Computed values

r2SCAN+D4 gives AlO(CNO) (Pmmn, #59) (remark: without LO-TO splitting) an ω_max(Γ) of 2278 1/cm.
r²SCAN gives K2CuP (Cmcm) a formation energy from the elements of -0.44 eV atom⁻¹.
r²SCAN predicts that CsTlWO4 (C2/m, #12) has a magnetic moment per atom of 0.00 μ_B/atom.
r2SCAN+rVV10 predicts that CsInBr2Cl (I4/mmm) has an atomic volume of 35.5 Å3/atom.